Computed values

Q: What does DFT-r2SCAN give for V(O)[0] in PbSb2O6-type calcium metaantimonate (O-rich)?
A: The energy of formation is 4.0 eV.

Task: estimate the DFT-r2SCAN result for a neutral Ta vacancy in Ta5B6 (Cmmm) (site 2a at 0 0 0, Ta-rich).
Answer: energy of formation 2.5 eV

Task: estimate the DFT-r2SCAN result for V(N)[0] in cubic Ti₈CN₇ (Fm3̄m, No. 225) (site 4b at 0.5 0.5 0.5, N-rich).
Answer: energy of formation 2.6 eV

Task: estimate the DFT-r2SCAN result for a neutral Lu vacancy in Lu6WO12 (R-3) (Lu-rich).
Answer: energy of formation 13.3 eV

Q: What does DFT-r2SCAN give for V(Pd)[0] in monoclinic Ca₂Pd₂Ga (C2/c, No. 15) (Pd-rich)?
A: The energy of formation is 2.0 eV.

Task: estimate the DFT-r2SCAN result for V(Sr)[0] in monoclinic SrBiO₃ (P2₁/c, No. 14) (Sr-rich).
Answer: energy of formation 7.4 eV

Task: estimate the DFT-r2SCAN result for V(Sc)[0] in orthorhombic Sc₃Fe₂Si₃ (Cmcm, No. 63) (site 4c at 0 0.13 0.25, Sc-rich).
Answer: energy of formation 3.4 eV

Q: What does DFT-r2SCAN give for a neutral Si vacancy in GdRe4Si2 (Pnnm) (Si-rich)?
A: The energy of formation is 4.0 eV.

Q: What does r2SCAN+rVV10 give for V(Te)[0] in rhombohedral NaSmTe₂ (R3̄m, No. 166) (Te-rich)?
A: The energy of formation is 4.1 eV.

Task: estimate the DFT-r2SCAN result for V(Ge)[0] in hexagonal LaCrGe₃ (P6₃/mmc, No. 194) (Ge-rich).
Answer: energy of formation 0.7 eV

Q: What does DFT-r2SCAN give for V(Se)[0] in defect chalcopyrite zinc selenogallate (I4̄, No. 82) (Se-rich)?
A: The energy of formation is 2.8 eV.

Q: What does DFT-r2SCAN give for V(Pt)[0] in hexagonal Pt₉Ga₃B₄ (P6̄2c, No. 190) (site 12i at 0.18 0.73 0.02, Pt-rich)?
A: The energy of formation is 1.4 eV.

Q: What does r2SCAN+rVV10 give for a neutral Ge vacancy in Ba2GaGeN (P21/m) (Ge-rich)?
A: The energy of formation is 2.0 eV.

Task: estimate the r2SCAN+rVV10 result for V(Be)[0] in tetragonal CuBe₂GaTe₄ (I4̄2m, No. 121) (Be-rich).
Answer: energy of formation 1.4 eV

Task: estimate the r2SCAN+rVV10 result for V(S)[0] in orthorhombic HfSnS₃ (Pnma, No. 62) (site 4c at 0.27 0.25 0.22, S-rich).
Answer: energy of formation 2.9 eV

Q: What does DFT-r2SCAN give for a neutral Ta vacancy in KNaGdTaO5 (P4/nmm) (Ta-rich)?
A: The energy of formation is 14.8 eV.

Task: estimate the DFT-r2SCAN result for a neutral Ca vacancy in Ca6GaN5 (P63/mcm) (Ca-rich).
Answer: energy of formation 4.7 eV

Q: What does DFT-r2SCAN give for a neutral O vacancy in GaAl3O6 (P-1) (site 2i at 0.26 0.51 0.0, O-rich)?
A: The energy of formation is 5.4 eV.

Task: estimate the r2SCAN+U result for V(O)[0] in rhombohedral MgNi₄O₈ (R3̄m, No. 166) (site 6c at 0 0 0.23, O-rich).
Answer: energy of formation 1.4 eV

Task: estimate the DFT-r2SCAN result for V(Mg)[0] in cubic ordered Mg₀.₁₂₅Zn₀.₈₇₅Se (F4̄3m, No. 216) (Mg-rich).
Answer: energy of formation 5.0 eV

Q: What does DFT-r2SCAN give for V(F)[0] in orthorhombic barium magnesium tetrafluoride (Cmc2₁, No. 36) (site 4a at 0 0.33 0.77, F-rich)?
A: The energy of formation is 6.9 eV.

Task: estimate the DFT-r2SCAN result for V(Ge)[0] in A15 triniobium germanide (Pm3̄n, No. 223) (Ge-rich) (remark: ends as Nb on Ge's site beside a vacancy of Nb).
Answer: energy of formation 2.9 eV

Q: What does DFT-r2SCAN give for a neutral Se vacancy in La2Cu(SeO3)4 (P21/c) (site 4e at 0.13 0.17 0.37, Se-rich)?
A: The energy of formation is 4.8 eV.

Task: estimate the DFT-r2SCAN result for V(P)[0] in cubic ordered Ga₀.₇₅Al₀.₂₅P (P4̄3m, No. 215) (P-rich).
Answer: energy of formation 4.2 eV

Task: estimate the DFT-r2SCAN result for a neutral S vacancy in zinc-blende ZnS (F-43m) (S-rich).
Answer: energy of formation 4.1 eV

Task: estimate the DFT-r2SCAN result for V(Ag)[0] in tetragonal silver tetrathioarsenate (I4̄2m, No. 121) (site 4d at 0 0.5 0.25, Ag-rich).
Answer: energy of formation 0.8 eV

Q: What does DFT-r2SCAN give for V(In)[0] in L21 Pd₂ZrIn (In-rich) (remark: ends as Pd on In's site beside a vacancy of Pd)?
A: The energy of formation is 1.9 eV.

Task: estimate the r2SCAN+rVV10 result for a neutral Ca vacancy in Ca5Sb3 (P63/mcm) (site 4d at 1/3 2/3 0, Ca-rich).
Answer: energy of formation 1.6 eV

Q: What does DFT-r2SCAN give for V(Ba)[0] in triclinic barium zinc diphosphate (P1̄, No. 2) (Ba-rich)?
A: The energy of formation is 12.1 eV.

Task: estimate the DFT-r2SCAN result for V(Ge)[0] in tetragonal La₃Ge₆N₁₁ (P4bm, No. 100) (site 4c at 0.38 0.88 0.06, Ge-rich).
Answer: energy of formation 4.8 eV

Q: What does DFT-r2SCAN give for V(Y)[0] in tetragonal yttrium oxide fluoride (P4/nmm, No. 129) (Y-rich)?
A: The energy of formation is 13.2 eV.

Q: What does DFT-r2SCAN give for a neutral Si vacancy in FeSi2 (P4/mmm) (Si-rich)?
A: The energy of formation is 1.3 eV.